Calculated properties

Q: What does r²SCAN with semicore states give for an O atom (bonded to 3 In and 1 Zn at 1.93 to 2.26 Å) in amorphous In-Ga-Zn oxide (In:Ga:Zn = 5:1:3) (defect-free, quenched sample 4) (remark: such values missed their lab check; a learned potential made the glass)?
A: The quadrupole coupling C_Q of ¹⁷O is 2.47 MHz.

Task: estimate the DFT-r2SCAN result for an O atom (bonded to 1 In, 2 Ga and 1 Zn; 2.62 Å from the defect) at an O vacancy (charge 0; the missing O was bonded to 1 In, 1 Ga and 2 Zn; nearest metals Zn at 1.7 Å, Zn at 1.7 Å, Ga at 1.7 Å, In at 2.4 Å and In at 3.4 Å) in amorphous InGaZnO4 quenched at 270 K/ps (remark: such values missed their lab check; a learned potential made the glass; includes a lasting rearrangement of the glass).
Answer: quadrupole coupling C_Q of ¹⁷O -2.15 MHz and field-gradient asymmetry η 0.80

Q: What does DFT-r2SCAN give for an O atom (bonded to 3 In and 1 Ga; 3.08 Å from the defect) at an O vacancy holding one H (charge -1; as H on metal; the missing O was bonded to 2 In and 2 Zn; nearest metals In at 2.1 Å, Zn at 2.2 Å, Zn at 2.3 Å, In at 2.4 Å and In at 2.8 Å) in amorphous indium gallium zinc oxide with an atomic ratio of In:Ga:Zn = 4:2:3 (remark: such values missed their lab check; a learned potential made the glass; it may ionize in a larger cell; metals trap two of the electrons, and in HSE06 such forms are almost never as stable as charge +1; the sign means little, as η is near 1)?
A: The quadrupole coupling C_Q of ¹⁷O is -2.83 MHz and the field-gradient asymmetry η is 0.98.

Task: estimate the LAK on r²SCAN geometries result for an O atom (bonded to 2 Ga and 2 Zn; 3.87 Å from the defect) at an O vacancy holding one H (charge +1; as H on metal; the missing O was bonded to 3 Ga; nearest metals Ga at 1.8 Å, Ga at 2.0 Å, Ga at 2.3 Å, Zn at 3.2 Å and Ga at 3.3 Å) in amorphous oxide of Ga and Zn in the atomic ratio 2:1 (remark: such values missed their lab check; a learned potential made the glass; the sign means little, as η is near 1).
Answer: quadrupole coupling C_Q of ¹⁷O -2.23 MHz